Simulation summary

crystal, space group, case, theory, remark, result
hexagonal Co(0001) on a MgTiO3(0001) substrate, -, -, r2SCAN+rVV10, -, shortest distance across 2.74 Å; interface dipole 1.43 eV
"TiO2(112) [I4_1/amd] grown on AlP(110), fit 2", -, -, r2SCAN+rVV10 with HSE06 band edges, -, valence offset (film less substrate) -2.54 eV; conduction offset (film less substrate) -1.21 eV
SrF2(110) grown on Ca3BiN(110), -, -, r2SCAN+rVV10 with HSE06 band edges, -, valence offset (film less substrate) -7.56 eV; conduction offset (film less substrate) 0.800 eV
CeO2(111) grown on Li2S(111), -, -, r2SCAN+rVV10 with HSE06 band edges, -, valence offset (film less substrate) -0.874 eV; conduction offset (film less substrate) -1.72 eV
NaCl-type scandium arsenide, -, partner: SrTiO3(001), r2SCAN, -, work of adhesion to SrTiO3(001) by r2SCAN 1.21 J/m²; wetting ratio with SrTiO3(001) by r2SCAN 0.81
Sb2Se3(101) on a Cu2SiSe3(010) substrate, -, -, r2SCAN+rVV10, -, work of separation 0.278 J/m²; shortest distance across 2.43 Å; interface dipole -0.388 eV
KF(100) on a Li3NbO4(100) substrate, -, -, r2SCAN+rVV10, -, work of separation 0.503 J/m²; shortest distance across 2.25 Å; interface dipole -1.33 eV
In(101) contact to InSiTe3(0001), -, -, r2SCAN+rVV10 with HSE06 band edges, this method failed a lab check: a barrier's change between two metals on one substrate, electron barrier 0.112 eV; hole barrier 0.761 eV
InAs/In0.0625Al0.9375As0.25Sb0.75 heterojunction grown on In0.75Al0.25As(001), -, -, HSE06+SOC, -, electron barrier from the first layer into the second 1.21 eV; hole barrier from the first layer into the second -0.136 eV; calculated first layer's gap 0.316 eV; calculated second layer's gap 1.39 eV
monoclinic BiScHf2O8, "P2, monoclinic", -, PBEsol, -, formation energy -2.77 eV/atom
P-3m1 ZrSe2(0001) on Pnma MoO3(100), -, -, r2SCAN+rVV10 with HSE06 band edges, -, valence offset (film less substrate) 3.01 eV; conduction offset (film less substrate) 0.656 eV
Al0.8Hf0.2O1.6 on top of 4H-SiC, -, -, dielectric-dependent PBE0, a learned potential made the glass, calculated insulator gap 7.08 eV
Al0.7Si0.3ON0.43 on top of 4H-SiC, -, -, r2SCAN, a learned potential made the glass, insulator density 2.69 g/cm³; insulator's optical permittivity 2.88
ZrN(100) contact to GeS monolayer, -, -, r2SCAN+rVV10 with HSE06 band edges, "the sheet didn't stay whole; this method failed a lab check: a barrier's change between two contacts, against spectra", electron barrier 0.365 eV; hole barrier 2.03 eV
Ta2Be, I4/mcm, -, r2SCAN, -, net magnetic moment 0.00 μB/atom
W(110) on an Y2Si2O7(110) (thortveitite type) substrate, -, -, r2SCAN+rVV10, this method failed a lab check: a work of adhesion's change between two substrates, work of separation 1.26 J/m²; work of adhesion (at most twice the metal's surface energy) 1.26 J/m²; contact angle 133 degrees
Fm-3m ThGe(100) on Fm-3m TaN(100), -, -, r2SCAN+rVV10, -, work of separation 2.12 J/m²; shortest distance across 2.46 Å; contact potential 0.801 eV
Fm-3m ErSb(100) on Fm-3m SrS(100), -, -, r2SCAN+rVV10, this method failed a lab check: work of separation, work of separation 1.17 J/m²
"Co2Si(100) on a TaN(10-11) [P-6m2] substrate, fit 3", -, -, r2SCAN+rVV10, -, work of separation 5.08 J/m²; shortest distance across 1.90 Å; contact potential 0.221 eV
Pnma CaZrO3(010) on P21/c Ca3WO6(001), -, -, r2SCAN+rVV10, -, work of separation 2.97 J/m²; shortest distance across 2.01 Å; interface dipole 1.07 eV
Mo0.25W0.75S2/MoS2 vdW heterojunction, -, -, r2SCAN+rVV10 with HSE06 band edges, this method failed a lab check: barrier for holes, hole barrier from the lower sheet into the upper -0.285 eV
In0.3125Ga0.6875Sb/In0.375Al0.625As0.625Sb0.375 heterojunction grown on In0.125Al0.875Sb(001), -, -, HSE06+SOC, -, electron barrier from the first layer into the second 0.142 eV; hole barrier from the first layer into the second 0.500 eV; calculated first layer's gap 0.299 eV; calculated second layer's gap 0.940 eV
tetragonal Ca4PtSn3, "P4/mmm, tetragonal", -, PBEsol, -, density 5.87 g/cm³; energy above competing phases 76 meV/atom; states at Fermi level 0.34 per eV per atom
"Pnma Li3PO4(110) on Pna21 ZnSiN2(100), fit 4", -, -, r2SCAN+rVV10, -, work of separation 1.21 J/m²; shortest distance across 1.76 Å; interface dipole -2.03 eV
Mg2GeO4(110) grown on ZnGa2O4(110), -, -, r2SCAN+rVV10 with HSE06 band edges, -, valence offset (film less substrate) -0.579 eV; conduction offset (film less substrate) 0.252 eV
In0.125Ga0.875As0.125Sb0.875/In0.125Al0.875As0.1875Sb0.8125 on GaSb(001), -, -, HSE06+SOC, -, electron barrier from the first layer into the second 0.635 eV; hole barrier from the first layer into the second 0.447 eV; calculated first layer's gap 0.404 eV; calculated second layer's gap 1.49 eV
TiN(100) on an YP(100) substrate, -, -, r2SCAN+rVV10, -, work of separation 0.922 J/m²; shortest distance across 2.85 Å; contact potential -1.19 eV
Al(100) on a ZnP2(001) substrate, -, -, r2SCAN+rVV10, this method failed a lab check: work of separation, work of separation 0.917 J/m²
Pnma YAlO3(001) on R3c BiAlO3(11-20), -, -, r2SCAN+rVV10, -, shortest distance across 1.87 Å
Ru(0001) on a ZrO2(001) (tetragonal zirconia structure) substrate, -, -, r2SCAN+rVV10, -, spacing 1.79 Å
MoSi2(001) on an Al4SiC4(10-10) substrate, -, -, r2SCAN+rVV10, -, shortest distance across 1.92 Å; interface dipole 0.610 eV
"Fm-3m TiN(100) on Pm-3m ScAl3(100), fit 2", -, -, r2SCAN+rVV10, -, work of separation 1.52 J/m²; shortest distance across 2.11 Å; contact potential -0.916 eV